First-principles data

Formula	Symmetry	System	Method	Calculated band gap [eV]
tetragonal IrCu₈	I4/mmm	(110) surface, film thickness 10.8 Å	hybrid DFT (HSE06)	0.00
tetragonal V₂WRh	P4/mmm	(110) surface, film thickness 6.4 Å	DFT-LDA	0.00